DFT results

Calculations on Ga₆PAs₄Sb [Pmm2, orthorhombic] with DFT-HSE06 yield a calculated largest energy gap near the Fermi level of 1.166 eV and a calculated HOMO-LUMO gap of 1.166 eV.
With DFT-PBEsol, we obtain for S on the P site (site 3 of 3) in In₇NP₆ [Cm, monoclinic] (site fraction 1/12) a ΔE_sub of -0.54 eV.
Calculations on Mn on the Au site in BaLaAuTe₃ [Cmcm, orthorhombic] (site fraction 1/6) with r2SCAN+rVV10 (remark: doubtful: the moment doesn't fit the electron count, so bands are partly filled on this k-mesh) yield a total spin moment per cell of 4.996 μB and a maximum site-projected spin moment of 4.367 μB.
Calculations on Ni on the Au site in beta-Ti₃Au (x_Ni = 12.5%) with DFT-r2SCAN yield an a-axis length of 5.065 Å, a mean distance between the dopant and its 12 nearest neighbours of 2.782 Å and a volume change per atom of -1.137 %.
Calculations on the (001) face of germanium ditelluride [C2/c, monoclinic] (film 14.4 angstroms in thickness) with DFT-HSE06 yield a calculated E_gap of 1.10 eV. Measurements on GeTe2 (phase not stated) find an optical gap of 0.81 eV (film, annealed at 120 °C, partly crystallised, Tauc plot).
Calculations on KAuBr₃ [C2/m, monoclinic] with r2SCAN+SOC (remark: doubtful: it includes the strain energy of another functional's geometry) yield a formation energy of -1.07 eV per atom.
With DFT (LDA), we obtain for Hf substituting for Y in YScB4 [P6/mmm] (1 in 9) a near-Fermi-level density of states (DOS, window half-width ≈ 0.4 eV) of 0.315 states/eV per atom.
Calculations on Pt on the Mn site (4-fold site) in YMn₇O₁₂ [Im3̄, cubic] (site fraction 1/14) with DFT-PBEsol (remark: not the ground state) yield a ΔE_sub of 2.47 eV.
Calculations on MnSn [P6/mmm, hexagonal] with DFT-HSE06 yield a near-Fermi-level density of states (DOS, window half-width ≈ 0.2 eV) of 0.378 states/eV per atom, a spin polarisation of the electronic states near the Fermi level of -17.15 % and a maximum site-projected spin moment of 3.868 μB.
Calculations on Co3PtCu5 [Fmm2] with DFT-r2SCAN yield a spin polarisation of the electronic states near the Fermi level of -61.48 %, a maximum site-projected spin moment of 1.991 μB and a ΔE_mix vs. I4/mmm Co₄Cu₅ and I4/mmm Pt₄Cu₅ of -23.40 meV atom⁻¹.
With DFT-r2SCAN, we obtain for YSc₂Hf₃C₅N [P1, triclinic] a near-Fermi-level density of states (DOS, window half-width ≈ 0.4 eV) of 0.378 states/eV per atom and a ΔE_mix vs. C2/m YSc₂Hf₃N₆ and C2/m YSc₂Hf₃C₆ of -41.85 meV atom⁻¹.
With r2SCAN+rVV10, we obtain for the (112̄0) face of AcScTeO₆ [P312, trigonal] (film 8.0 angstroms in thickness) a calculated direct band gap of 2.689 eV.